DFT results

Within DFT (PBEsol), RaI4 in P-1 is found to have an atomic volume of 42.5 Å^3/atom.

a (11-20)-oriented RbLaSe2 surface in R-3m, No. 166 (4.4 Å film) was studied in hybrid DFT (HSE06), where its surface energy σ equals 0.43 J/m^2.

Within r2SCAN+D3(BJ)-ATM+SOC, TaTi2Sn2Se10 in P3m1 is found to have an electronic density of states near the Fermi level (within about 0.4 eV) of 0.295 states/eV per atom.

Within r2SCAN+D3(BJ)-ATM, substitutional arsenic on the phosphorus site (As_P) in AgCuPS4 in I-4, No. 82 (1 in 5) is found to have an electronic density of states near the Fermi level (within about 0.4 eV) of 0.567 states/eV per atom.

Within EV93, a neutral Hf vacancy in HfZrTi2N4 in P4/mmm (32-atom cell) is found to have an electronic density of states near the Fermi level (within about 0.4 eV) of 0.359 states/eV per atom.

Within DFT (r2SCAN), a (110)-oriented Sn4BiTe5 surface in I4/m, No. 87 (7.0 Å film) is found to have a surface energy σ of 0.23 J/m^2.

Within rMS-RPBEl, a neutral platinum vacancy (V_Pt) (site 3 of 4) in ZrTi3Pt4Si4 in Pm, No. 6 (24-atom cell) is found to have an electronic density of states near the Fermi level (within about 0.4 eV) of 0.452 states/eV per atom.

Within DFT (r2SCAN), substitutional indium on the bismuth site (In_Bi) (site 1 of 2) in La8SnBi4Te3 in R-3m, No. 166 (1 in 8) is found to have an electronic density of states near the Fermi level (within about 0.4 eV) of 0.371 states/eV per atom.